| Formula | Space group | Functional | Plasma frequency ω_p [eV] | rms Fermi velocity ⟨v_F²⟩^(1/2) [×10⁵ m/s] | λ × ρ_0 [×10⁻¹⁶ Ω m²] | Smallest intraband plasma frequency [eV] | ħω_p (max) [eV] | Product of resistivity and electron mean free path along the most favourable axis [×10⁻¹⁶ Ω m²] |
|---|---|---|---|---|---|---|---|---|
| MgDy2Ge2 | P4/mbm, No. 127 | DFT (r2SCAN) | 2.66 | 4.94 | 35.5 | 2.32 | 3.24 | 23.8 |
| ScB9N | R-3m | DFT (r2SCAN) | 2.19 | 4.15 | 46.0 | 1.79 | 2.36 | 42.4 |
| LaCoRuB2 | I-4m2 | DFT (r2SCAN) | 2.78 | 4.25 | 28.4 | 2.68 | 2.83 | 27.3 |
| SnPd2BaAs | I4/mmm, No. 139 | DFT (r2SCAN) | 4.30 | 6.64 | 18.4 | 2.92 | 4.85 | 14.7 |
| Ti2Ni4GaAl | P4/mmm | DFT (r2SCAN) | 4.08 | 3.09 | 9.66 | 4.06 | 4.10 | 9.65 |
| ZnCuCo2Sc4 | R-3m, No. 166 | DFT (r2SCAN) | 4.49 | 4.62 | 12.2 | 4.33 | 4.57 | 11.6 |
| ZnScSi | P63/mmc, No. 194 | DFT (r2SCAN) | 4.60 | 6.00 | 14.2 | 4.08 | 5.50 | 10.2 |
| Fe2Zr3 | P4/mmm, No. 123 | DFT (r2SCAN) | 3.19 | 2.95 | 16.1 | 1.32 | 3.79 | 11.6 |
| Ir2RuSc3Ge3 | Amm2, No. 38 | DFT (r2SCAN) | 4.53 | 6.18 | 15.4 | 1.66 | 7.47 | 5.84 |
| ZnAgCu2Mg2Sc2 | P-4m2, No. 115 | DFT (r2SCAN) | 4.92 | 5.20 | 11.5 | 4.89 | 4.93 | 11.3 |
| InAg4Sc2 | R-3m, No. 166 | DFT (r2SCAN) | 4.39 | 5.64 | 15.1 | 4.15 | 4.51 | 14.6 |
| MnNb2Ti4 | C2/m, No. 12 | DFT (r2SCAN) | 3.60 | 2.72 | 11.0 | 2.50 | 4.93 | 6.12 |